First-principles data

DFT-LDA predicts that the (110) surface of Ru2AuAl3 (P4/mmm) (4.3 Å film) has a work function φ of 5.0 eV.

rev-vdW-DF2 gives a free-standing 2D crystal of TiHfS2Se2 (Pm) (thickness of 2 layers) a work function φ of 5.7 eV.

DFT-LDA gives the (0001) surface of Rh2In3 (P-3m1) (5.5 Å film) a work function φ of 4.7 eV.

r2SCAN meta-GGA predicts that a (110)-oriented Sc4Y surface (I4/mmm) (film thickness 4.7 Å) has a work function φ of 2.7 eV.